ZrIr2 contact to GaN(0001) by r2SCAN with HSE06 band edges (remark: this method failed its lab check) => φBn 1.02 eV, φBp 2.14 eV
a-Ba0.8Ga0.2O0.94N0.1/GaN interface by r2SCAN with hybrid band edges (remark: a learned potential made the glass; this method failed a lab check: barrier for electrons) => conduction band offset Ec(insulator) − Ec(semiconductor) 0.247 eV
TiCr2 on InAs(001) by r2SCAN with HSE06 band edges (remark: this method failed its lab check) => φBn -0.33 eV, φBp 0.58 eV
Hf(0001) contact to ZnSnF6(01-12) by r2SCAN+rVV10 with HSE06 band edges (remark: this method failed a lab check: a barrier's change between two metals on one substrate) => φBn 0.20 eV, φBp 6.13 eV
Ti3Ga contact to 6H-SiC(0001) by r2SCAN with HSE06 band edges (remark: this method failed its lab check) => φBn 0.74 eV, φBp 2.17 eV
La3Se4 on 3C-SiC(001) by r2SCAN with HSE06 band edges (remark: this method failed its lab check) => φBn -0.08 eV, φBp 2.30 eV
Cu3Au(111) deposited on LaAlO3(10−10) (rhombohedral perovskite structure) by r2SCAN+rVV10 with HSE06 band edges => φBn 2.04 eV
amorphous Zr0.6Al0.4O1.8 on monolayer MoS2 by r2SCAN with hybrid band edges (remark: a learned potential made the glass; this method failed its lab check) => conduction band offset Ec(insulator) − Ec(semiconductor) 2.16 eV, valence band offset Ev(semiconductor) − Ev(insulator) 1.831 eV
tetragonal MoO2(100) contact to TeO3(01-12) by r2SCAN+rVV10 with HSE06 band edges (remark: this method failed a lab check: a barrier's change between two metals on one substrate) => φBn 1.05 eV, φBp 2.09 eV
Pb contact to c-BN(110) by r2SCAN with HSE06 band edges (remark: this method failed its lab check) => φBn 1.97 eV, φBp 3.81 eV
NiSi(212)/Si(001) interface by DFT-HSE06 (remark: an idealized interface; the same calculation in r2SCAN failed its lab check) => Schottky barrier height for electrons 0.75 eV, φB,p 0.40 eV
δ-NbN(100) contact to YScO3(001) by r2SCAN+rVV10 with HSE06 band edges (remark: this method failed a lab check: a barrier's change between two metals on one substrate) => φBn 2.22 eV, φBp 4.09 eV
a-Si0.7Ca0.3O1.7/GaAs interface by r2SCAN with hybrid band edges (remark: a learned potential made the glass; this method failed its lab check) => conduction band offset Ec(insulator) − Ec(semiconductor) 2.799 eV, valence band offset Ev(semiconductor) − Ev(insulator) 4.192 eV
SrPd2(110) contact to Mg2Ge(110) by r2SCAN+rVV10 with HSE06 band edges (remark: this method failed a lab check: a barrier's change between two metals on one substrate) => φBn 0.26 eV, φBp 0.16 eV
Cr contact to InAs(001) by r2SCAN with HSE06 band edges (remark: this method failed a lab check: a barrier's change between two contacts on one III–V crystal; this method failed a lab check: a barrier's change between two nitrides or other such compounds on Si or Ge) => φBn -0.39 eV, φBp 0.64 eV
IrSi on ZnO(0001) by r2SCAN with HSE06 band edges (remark: this method failed its lab check) => φBn 0.44 eV, φBp 2.06 eV
TiN(100) contact to PbZrO3(001) by r2SCAN+rVV10 with HSE06 band edges (remark: this method failed a lab check: a barrier's change between two metals on one substrate) => φBn 0.15 eV, φBp 3.38 eV
Ti(0001) deposited on SrO(001) (rock salt structure) by r2SCAN+rVV10 with HSE06 band edges => φBn 0.56 eV
Mo2GaC(0001) contact to MoO3(100) by r2SCAN+rVV10 with HSE06 band edges (remark: this method failed a lab check: a barrier's change between two metals on one substrate) => φBn 0.26 eV, φBp 2.95 eV
Fe5Si3 contact to Ge(001) by r2SCAN with HSE06 band edges => φBn 0.57 eV, φBp 0.08 eV
Pt7Cu on 4H-SiC(0001) by r2SCAN with HSE06 band edges (remark: this method failed its lab check) => φBn 1.97 eV, φBp 1.17 eV
TaTe4(100) contact to RbCl(100) by r2SCAN+rVV10 with HSE06 band edges (remark: this method failed a lab check: a barrier's change between two metals on one substrate) => φBn 3.94 eV, φBp 2.36 eV
P6/mmm BaAg5(10-10) on I-42d ZnSiAs2(100) by r2SCAN+rVV10 with HSE06 band edges (remark: this method failed a lab check: a barrier's change between two metals on one substrate) => φBn 0.96 eV, φBp 0.73 eV
AlB2-type YSi2(10-10) contact to RuP2(101) by r2SCAN+rVV10 with HSE06 band edges (remark: this method failed a lab check: a barrier's change between two metals on one substrate) => φBn 0.46 eV, φBp 0.59 eV